Calculated properties

PBEsol + Landauer transport run on F solute at the bcc Mo Σ7 (321)[-111] STGB, interstitial, 5.38 solute atoms/nm² (remark: the same calculation in r2SCAN missed its lab check on pure metals' clean boundaries; may not be converged) finished: solute-induced increase in specific grain boundary resistance = 0.306 fΩ m², Sharvin-corrected specific resistance = 1.04 fΩ m², electron reflection coefficient R (mean) = 56.3 %, areal Landauer conductance = 0.5383 ×10¹⁵ S/m²
r2SCAN + Landauer transport run on Mo at the Σ5 (310)[001] symmetric tilt grain boundary in fcc Cu, replacing Cu, 4.95 solute atoms per nm² (remark: this method missed its lab check on pure metals' clean boundaries; what a magnetic solute adds depends strongly on the functional; the functionals differ on the solute's moment; may not be converged) finished: solute-induced increase in specific grain boundary resistance = 0.573 fΩ m², Sharvin-corrected specific resistance = 0.726 fΩ m², electron reflection coefficient R (mean) = 45.4 %, areal Landauer conductance = 0.6256 ×10¹⁵ S/m²